Simulation summary

compound  space group  case  method  remark  maximum power factor per unit relaxation time (PF/τ) at 300 K [×10¹⁰ W/(m K² s)]  maximum power factor per unit relaxation time (PF/τ) at 600 K [×10¹⁰ W/(m K² s)]  maximum power factor per unit relaxation time (PF/τ) at 900 K [×10¹⁰ W/(m K² s)]
In2SnO5  Cmcm  holes  HSE06 + SOC  -  26  46  52
Ba3Co(CN)3  P63/m  p-type carriers  HSE06 + SOC  -  18  28  33
CuCoPtS4  Imma  electrons  r2SCAN + SOC  The undoped crystal's own electrons and holes change the coefficient by 10 μV/K or more up to 10¹⁸ per cm³ at 600 K and up to 10¹⁹ at 900 K, and the second set's often at heavier doping and lower temperature too. Those values hang on the gap, and on giving electrons and holes the same relaxation time. r2SCAN usually makes a gap too narrow. HSE06 gives these bands a gap of 1.16 eV  26  74  110
NiSi3P4  I-42m  p-type carriers  HSE06 + SOC  -  23  66  110